When an O atom (bonded to 2 Ga and 1 Zn at 1.82 to 1.94 Å) in low-density a-InGaZnO₄ model with ρ = 5.53 g·cm⁻³ (melt-quench model no. 1, without defects) is calculated with HSE06 on r²SCAN geometries (remark: such values missed their lab check; a learned potential made the glass), the quadrupole coupling C_Q of ¹⁷O is 4.94 MHz.